DFT results

chalcopyrite silver aluminum sulfide by r2SCAN+rVV10 => magnetic moment 0.00 μB per atom
orthorhombic V₃C (space group No. 71) by r2SCAN (remark: the magnetic order is undecided) => magnetic moment 0.00 μB per atom
tetragonal calcium peroxide (CaO₂) (space group No. 139) by r2SCAN => magnetic moment 0.00 μB per atom
orthorhombic TaTe₃ (space group No. 63) by rev-vdW-DF2 => magnetic moment 0.00 μB per atom
ZnBe3Te4 (space group P-43m) by HSE06 => magnetic moment 0.00 μB per atom
monoclinic rubidium tellurite (Rb₂TeO₃) (space group No. 12) by HSE06 => magnetic moment 0.00 μB per atom
rhombohedral magnesium orthotellurate (Mg₃TeO₆) (space group No. 148) by r2SCAN => magnetic moment 0.00 μB per atom
monoclinic K₂GeTe₄ (space group No. 14) by r2SCAN => magnetic moment 0.00 μB per atom
tetragonal CdBeSe₂ (space group No. 122) by r2SCAN => magnetic moment 0.00 μB per atom
Nd2BiO2 (space group I4/mmm) by r2SCAN (remark: 4f moments left out) => magnetic moment 0.00 μB per atom
cubic LuCu₄In (space group No. 216) by r2SCAN => magnetic moment 0.00 μB per atom
monoclinic Ba(BF₄)F (space group No. 11) by r2SCAN => magnetic moment 0.00 μB per atom
cubic Ni₃In₇ (space group No. 229) by r2SCAN => magnetic moment 0.00 μB per atom
monoclinic Na₂Zn₂O₃ (space group No. 14) by HSE06 => magnetic moment 0.00 μB per atom
monoclinic Ca₂TiSnO₆ (space group No. 14) by r2SCAN => magnetic moment 0.00 μB per atom
monoclinic Li₃Mn₂Cl₈ (space group No. 12) by r2SCAN+U+rVV10 => magnetic moment 0.69 μB per atom